First-principles data

HSE06 hybrid DFT run on chalcopyrite AgInS₂, under uniaxial strain of -1.5% in the [110] direction finished: mean electron effective mass = 0.16 electron masses
rev-vdW-DF2 run on SnAsSe in Pnna finished: mean electron effective mass = 0.31 electron masses
GGA-PBEsol run on SrBi₂TiO₆ in R3, No. 146 finished: mean electron effective mass = 1.66 electron masses
sX-LDA run on Li₂RaSiSe₄ in I-42m, No. 121 finished: mean electron effective mass = 0.38 electron masses
HSE12 run on S₂As₂O₉ in P2₁/c, No. 14, at 0.5 GPa (remark: doubtful: the result may have an error that comes from the set-up or the analysis) finished: mean electron effective mass = 1.56 electron masses
BLYP run on BaCaCdAs2 in Cmc21 finished: mean electron effective mass = 0.12 electron masses
GGA-PBEsol run on AlVO4 in Cmcm finished: mean electron effective mass = 2.25 electron masses
HLE16 run on LuBiH₂O₂S₂ in Pm, No. 6 finished: mean electron effective mass = 0.92 electron masses
r²SCAN+D4 run on C6H18AlCl3N2 in Pnma, -1% uniaxial strain along [100] finished: mean electron effective mass = 1.15 electron masses
rMGGAC run on Ag₃TlZrS₄ in P-43m, No. 215 finished: mean electron effective mass = 0.69 electron masses
rVV10 run on Sn₄H₈N₂S₂ in C2/c, No. 15 finished: mean electron effective mass = 0.62 electron masses
GGA-PBEsol run on Cd₄Te₂SSe in Cm, No. 8 finished: mean electron effective mass = 0.06 electron masses
GGA-PBEsol run on BaSr₃O₄ in Cmmm, No. 65 (remark: doubtful) finished: mean electron effective mass = 0.51 electron masses
DFT-LDA run on BiCrBr6 in C2 finished: mean electron effective mass = 1.62 electron masses
r2SCAN meta-GGA run on UBi₂O₆ in P-3m1, No. 164, (0001) plane strained biaxially by +2% finished: mean electron effective mass = 3.77 electron masses
DFT-LDA run on Mg3Pb3Se2Te4 in P3m1 finished: mean electron effective mass = 0.65 electron masses
DFT-LDA run on C2HCl5 in Pnma, +2.4% uniaxial strain along [001] finished: mean electron effective mass = 2.06 electron masses
HSE06 hybrid DFT run on RbKLi₂Cd₂Te₄ in C222, No. 21 finished: mean electron effective mass = 0.18 electron masses
SCAN run on CdGeTeO₆ in P312, No. 149 finished: mean electron effective mass = 0.27 electron masses
SOGGA11 run on C10H6O6 in C2/c, at 1.5 GPa finished: mean electron effective mass = 3.44 electron masses
DFT-LDA run on CsLiO₂ in C2/c, No. 15 finished: mean electron effective mass = 1.00 electron masses
HSE06 hybrid DFT run on W₃MoO₁₂ in I4mm, No. 107, at 3 GPa (remark: doubtful) finished: mean electron effective mass = 0.27 electron masses
GGA-PBEsol run on Ag₂AuGaF₆ in C2/m, No. 12 finished: mean electron effective mass = 0.95 electron masses
HSE06 hybrid DFT run on C4H24Cl2N8NiO8S4 in P-1 (remark: doubtful) finished: mean electron effective mass = 6.50 electron masses
HSE06+D3(BJ) run on C₂₆H₁₀F₄S₄ in P2₁/c, No. 14, at 1.5 GPa finished: mean electron effective mass = 8.33 electron masses
GGA-PBEsol run on Zn₈SeTe₇ in Pmm2, No. 25 finished: mean electron effective mass = 0.09 electron masses
r2SCAN meta-GGA run on LuGeNO2 in Imma finished: mean electron effective mass = 0.75 electron masses
r²SCAN+rVV10+SOC run on Ag₇Zr₆F₃₁ in R-3, No. 148, under uniaxial strain of -1% in the [11-20] direction finished: mean electron effective mass = 0.72 electron masses
DFT-LDA run on As4S3Te3, sheet (remark: doubtful) finished: mean electron effective mass = 0.23 electron masses
GGA-PBEsol run on zircon-type YVO₄ finished: mean electron effective mass = 1.11 electron masses
r²SCAN+D3(BJ) run on FeNb₂S₆ in Cm, No. 8, +1.6% uniaxial deformation along [010], cell otherwise fixed (remark: doubtful) finished: mean electron effective mass = 0.53 electron masses
rVV10 run on C8H4N2S2 in P21/c, at 6 GPa finished: mean electron effective mass = 3.47 electron masses